Task: estimate the r2SCAN on r2SCAN+rVV10 geometries result for a C atom (in a molecule with no bond to the surface; bonded to 3 H and N; one of 6 alike) of intact adsorbed B(NMe2)3 on SiO$_2$(101) (α-cristobalite, single SiOH: 4.9 nm⁻²) (0.61 nm⁻² coverage).
Answer: Bader charge of C (ground state) 0.43 e, Bader charge of C (with the core hole, counting its charge) -0.74 e, adsorbate's gain of Bader electrons with the core hole (which overstates the charge transfer) 0.05 and range of the initial-state C 1s shifts over the like atoms (highest less lowest) 0.27 eV

Task: estimate the r2SCAN on r2SCAN+rVV10 geometries result for a C atom (bonded to 3 H and N; one of 6 alike) of intact adsorbed HfCp(NMe2)3 on bare (0001) face of beta-Si$_3$N$_4$ (0.67 nm⁻² coverage) (remark: the surface is metastable, as it has a lower form; partly dissociated, with a bond stretched by over 18%; at best metastable, as a reacted form is lower).
Answer: Bader charge of C (ground state) 0.38 e, Bader charge of C (with the core hole, counting its charge) -0.74 e, adsorbate's gain of Bader electrons with the core hole (which overstates the charge transfer) 0.21 and range of the initial-state C 1s shifts over the like atoms (highest less lowest) 0.47 eV

Q: What does r2SCAN on r2SCAN+rVV10 geometries give for a C atom (in C5H7O2; bonded to H and 2 C) of reacted acetylacetone (enol) (split into C5H7O2 (on Al) and H (on O)) on hydroxyl-terminated alpha-Al$_2$O$_3$(1$\bar{1}$02) with 4.1 terminal and 4.1 bridging OH groups per square nanometer (0.82 nm⁻² coverage) (remark: other products may be lower)?
A: The Bader charge of C (ground state) is 0.00 e, the Bader charge of C (with the core hole, counting its charge) is -1.18 e and the adsorbate's gain of Bader electrons with the core hole (which overstates the charge transfer) is 0.15.